Simulation summary

Within harmonic transition-state theory on optB88-vdW//rev-vdW-DF2, the reaction Al(iPr-amd)(CH3)* → Al(iPr-amd)* + CH3* on Co(0001) (iPr-amd: N,N'-diisopropylacetamidinate) (remark: the same calculation in rev-vdW-DF2 missed its lab check on barriers) is found to have a base-10 logarithm of the forward reaction rate constant in s⁻¹ at 200 °C of -4.8, a base-10 logarithm of the forward reaction rate constant in s⁻¹ at 300 °C of -1.8, a base-10 logarithm of the forward reaction rate constant in s⁻¹ at 400 °C of 0.3 and a 300 °C reverse rate constant per site at unit coverages, log10(k/s⁻¹) of -4.9.
Al(N(CH3)2)2(C5H5)_ads → Al(N(CH3)2)2_ads + C5H5_ads on the Al-terminated RuAl (100) surface was studied in harmonic transition-state theory on r2SCAN+rVV10//rev-vdW-DF2 (remark: the same calculation in rev-vdW-DF2 missed its lab check on barriers; an adsorbate's ring lies on the surface, and has nearly left its metal), where its base-10 logarithm of the forward reaction rate constant in s⁻¹ at 200 °C equals 9.2, its base-10 logarithm of the forward reaction rate constant in s⁻¹ at 300 °C equals 10.1 and its base-10 logarithm of the forward reaction rate constant in s⁻¹ at 400 °C equals 10.7.
the reaction Ni(CH2CHCH2)(Cp)* → Ni(CH2CHCH)(Cp)* + H* on Ni/Si-terminated NiSi(111) precovered with 7.8 Ni per nm² (1.16 nm² cell) was studied in harmonic transition-state theory on optB88-vdW//rev-vdW-DF2 (remark: the same calculation in rev-vdW-DF2 missed its lab check on clean surfaces' barriers; an adsorbed state may be short-lived; the barrier may be far too high, as the path may not begin at the reactant's lowest pose; may be too fast, as any rise to the separated fragments isn't counted), where its base-10 logarithm of the forward reaction rate constant in s⁻¹ at 200 °C equals 4.1, its base-10 logarithm of the forward reaction rate constant in s⁻¹ at 300 °C equals 5.6 and its base-10 logarithm of the forward reaction rate constant in s⁻¹ at 400 °C equals 6.8.
Al(C2H5)3* → Al(C2H5)2* + C2H5* on Cl-precovered, Al-terminated Al3Ti(110) (10.0 Cl/nm²) (1.4 nm² cell) was studied in harmonic transition-state theory on RPBE//rev-vdW-DF2 (remark: the surface itself rearranges; the layer has a lower arrangement that the search missed; may include a further rebuilding of the surface; no saddle was found on the path; may be too fast, as any rise to the separated fragments isn't counted; the reactant is unbound in this method, so this means little), where its base-10 logarithm of the forward reaction rate constant in s⁻¹ at 200 °C equals 10.1, its base-10 logarithm of the forward reaction rate constant in s⁻¹ at 300 °C equals 11.0 and its base-10 logarithm of the forward reaction rate constant in s⁻¹ at 400 °C equals 11.6.
Within harmonic transition-state theory on rev-vdW-DF2, the reaction CH3O* → HCHO* + H* on Al-terminated D023-ZrAl3(110) (remark: this method missed its lab check on barriers) is found to have a base-10 logarithm of the forward reaction rate constant in s⁻¹ at 200 °C of -6.6, a base-10 logarithm of the forward reaction rate constant in s⁻¹ at 300 °C of -3.3, a base-10 logarithm of the forward reaction rate constant in s⁻¹ at 400 °C of -0.9 and a 300 °C reverse rate constant per site at unit coverages, log10(k/s⁻¹) of 3.2.
Within harmonic transition-state theory on RPBE//rev-vdW-DF2, the reaction Zr(CH3)Cp2* → ZrCp2* + CH3* on Si-terminated ZrSi2(021) (axes c < a < b) is found to have a base-10 logarithm of the forward reaction rate constant in s⁻¹ at 200 °C of 8.2, a base-10 logarithm of the forward reaction rate constant in s⁻¹ at 300 °C of 9.0, a base-10 logarithm of the forward reaction rate constant in s⁻¹ at 400 °C of 9.6 and a 300 °C reverse rate constant per site at unit coverages, log10(k/s⁻¹) of -2.1.
the reaction MoO2Cl2* → MoO2Cl* + Cl* on Mo(321) precovered with 5.4 Al per nm² (1.11 nm² cell) was studied in harmonic transition-state theory on optB88-vdW//rev-vdW-DF2 (remark: the same calculation in rev-vdW-DF2 missed its lab check on clean surfaces' barriers; it may split as it lands; may be too fast, as any rise to the separated fragments isn't counted), where its base-10 logarithm of the forward reaction rate constant in s⁻¹ at 200 °C equals 7.5, its base-10 logarithm of the forward reaction rate constant in s⁻¹ at 300 °C equals 8.5 and its base-10 logarithm of the forward reaction rate constant in s⁻¹ at 400 °C equals 9.2.
Within harmonic transition-state theory on r2SCAN+rVV10//rev-vdW-DF2, the reaction Ti(cyclo[CCHCHCHCH])(CH3)2(Cp)* → Ti(CH3)2(Cp)* + cyclo[CCHCHCHCH]* on Si/Ti-terminated C54-TiSi2(131) (axes a < b < c) (remark: the same calculation in rev-vdW-DF2 missed its lab check on barriers; an adsorbate's ring lies on the surface, and has nearly left its metal) is found to have a base-10 logarithm of the forward reaction rate constant in s⁻¹ at 200 °C of 3.1, a base-10 logarithm of the forward reaction rate constant in s⁻¹ at 300 °C of 5.0 and a base-10 logarithm of the forward reaction rate constant in s⁻¹ at 400 °C of 6.3.